Computed values

N on O's site near the interface of amorphous HfO2 on amorphous In3GaZn2O8, 6.4 Å into the amorphous In3GaZn2O8 from interface 1 / DFT-r2SCAN (remark: one site in one model; the glass itself may hold the carrier; includes a wider rearrangement of the stack; its depth differs with its charge; the same calculation in HSE06 missed its lab check) / (+5/+4) charge transition level above the VBM of amorphous In3GaZn2O8 0.27 eV / (+4/+2) charge transition level above the VBM of amorphous In3GaZn2O8 0.41 eV